First-principles data

Crystal; Space group; Case; Theory; Remark; Electron affinity χ [eV]
TlK2PO4; No. 44; (100) slab, 8.5 Å thick film; DFT-LDA; -; 3.1
aluminum selenide (Al2Se3); -; film with its surfaces parallel to the (110) planes, ~7 Å thick, outermost Se replaced by Te; DFT-LDA; -; 4.0
Hg2NaRbBr6; No. 148; (11-20) slab, 7.1 Å thick film; HSE12s+SOC; doubtful: the cells may differ in a second way, such as a distortion that only some of them made, so their differences needn't come from the stated change; 3.7
Ca4SrS5; No. 12; (100) slab, 11.6 Å thick film; r²SCAN+D3(BJ); -; 2.8
cubic calcium fluoride; -; (311) slab, 6.5 Å thick film; DFT (r2SCAN); -; 1.4
Mg2SeTe; No. 160; (11-20) slab, 10.9 Å thick film; hybrid DFT (HSE06); -; 3.1
SrNiF4; Cmc21; (010) surface, 21.5 Å film; HISS; not the ground state; 1.6
Bi2Sb2Se3Te3; -; neutral antimony-on-tellurium antisite (SbTe) (6-fold site) in a sheet, 20-atom simulation cell; DFT (r2SCAN); -; 5.1
SnAgBa; No. 198; (001) slab, 7.3 Å thick film; DFT (r2SCAN); -; 2.2
LiNaTe; No. 62; (010) slab, 11.4 Å thick film; DFT (PBEsol); -; 2.6
SbGaSe2Te; No. 6; isolated sheet, 2-layer slab; rev-vdW-DF2; doubtful; 5.4
CsClF6; No. 148; (11-20) slab, 15.8 Å thick film; DFT (r2SCAN); -; 4.6
ZnBi2F12; -; O substituting for F (site 2 of 6) in a sheet, 8.33% O; DFT (PBEsol); doubtful; 9.0
YAlCO; R-3m; (11-20) surface, 6.9 Å film; N12; -; 1.8
ThFr2I6; No. 164; (10-10) slab, 14.5 Å thick film; GAM; -; 3.0
Sn5STe4; No. 166; (11-20) slab, 8.8 Å thick film; DFT (PBEsol); -; 4.0